First-principles data

[PBEsol+DMFT] TaTiN (#129): largest persistent d-electron local moment in the paramagnet = 0.053 μ_B, largest instantaneous d-electron local moment = 1.455 μ_B, quasiparticle mass renormalisation = 1.062
[HSE12s] In2NiPt3La2 (#156), neutral In vacancy defect (next to 6 Pt), 32-atom simulation cell: density of states within about 0.4 eV of the Fermi energy = 0.425 states/eV per atom